DFT results

[r2SCAN+rVV10] Ag2AuSnSe4 (space group I-42m), Mössbauer signal from 119Sn nuclei: Sn Mössbauer shift δ (w.r.t. CaSnO3 or SnO2) = 1.84 mm/s, Sn quadrupole splitting = 0.01 mm/s, electric field gradient Vzz at Sn = -0.143 ×10²¹ V/m², ηQ(Sn) = 0.00
[r²SCAN] HfTiFe2 (space group Fm-3m): formation energy from the elements = -0.14 eV/atom